Computed values

With r²SCAN+rVV10, we obtain for orthorhombic Sr2U(SeH)Se4 (space group Cmc21, No. 36) an E_f of -1.56 eV atom⁻¹.
With r2SCAN meta-GGA, we obtain for monoclinic Y2Zn3Al (space group Cm, No. 8) an E_f of -0.49 eV atom⁻¹.
Calculations on monoclinic Na2CuZnF6 (space group P21/c, No. 14) with r²SCAN+U yield an E_f of -2.56 eV atom⁻¹.
Calculations on monoclinic Fe2Pd8Sb (space group C2/m, No. 12) with r2SCAN meta-GGA yield an E_f of -0.23 eV atom⁻¹.
Calculations on tetragonal Tl3Re2OBr10 (space group I4/mmm, No. 139) with r²SCAN+rVV10 yield an E_f of -0.74 eV atom⁻¹.
With r2SCAN meta-GGA, we obtain for triclinic PdScF6 (space group P-1, No. 2) an E_f of -2.81 eV atom⁻¹.
With r²SCAN+U, we obtain for RaEuCuFeO5 (space group P4mm) an E_f of -2.26 eV atom⁻¹.
With r2SCAN meta-GGA, we obtain for hexagonal HfTiCSb (space group P63mc, No. 186) an E_f of -0.79 eV atom⁻¹.
Calculations on monoclinic RbBa2ReO6 (space group P21/c, No. 14) with r2SCAN meta-GGA yield an E_f of -2.43 eV atom⁻¹.
Calculations on hexagonal Zr2NiSiP (space group P63/mmc, No. 194) with r2SCAN meta-GGA yield an E_f of -1.17 eV atom⁻¹.
Calculations on tetragonal SrB2S4 (space group I4/m, No. 87) with r2SCAN meta-GGA yield an E_f of -1.04 eV atom⁻¹.
With r2SCAN meta-GGA, we obtain for orthorhombic La3Si2 (space group Immm, No. 71) an E_f of -0.66 eV atom⁻¹.
Calculations on RuIr3 (space group Pm-3m) with r2SCAN meta-GGA yield an E_f of -0.04 eV atom⁻¹.
With r2SCAN meta-GGA, we obtain for orthorhombic TaCoAl (space group Cmcm, No. 63) an E_f of -0.33 eV atom⁻¹.
With r2SCAN meta-GGA, we obtain for triclinic Yb2SiO4(CO3) (space group P-1, No. 2) an E_f of -2.88 eV atom⁻¹.
With r²SCAN+rVV10, we obtain for monoclinic Na3AlTe3 (space group P21/c, No. 14) an E_f of -0.96 eV atom⁻¹.